DFT (r2SCAN) run on La6YS8 in Fm-3m finished: λ⟨ω²⟩ = 103 meV², logarithmic moment ω_log of the Eliashberg spectral function at the r2SCAN level = 16.2 meV
DFT (r2SCAN) run on Cu5HgSn2Te4Se4 in P2, #3 finished: λ⟨ω²⟩ = 32 meV², logarithmic moment ω_log of the Eliashberg spectral function at the r2SCAN level = 9.0 meV
DFT (r2SCAN) run on ScGe (scandium monogermanide) in Cmcm, #63 finished: λ⟨ω²⟩ = 142 meV², Allen-Dynes logarithmic average frequency ωln (r2SCAN, any SOC correction included) = 19.9 meV
DFT (r2SCAN) run on Sc3Rh4Al in P4/nmm finished: λ⟨ω²⟩ = 49 meV², Allen-Dynes logarithmic average frequency ωln (r2SCAN, any SOC correction included) = 18.9 meV
DFT (r2SCAN) run on Ba6IrAu in C2 finished: λ⟨ω²⟩ = 6 meV², logarithmic moment ω_log of the Eliashberg spectral function at the r2SCAN level = 5.4 meV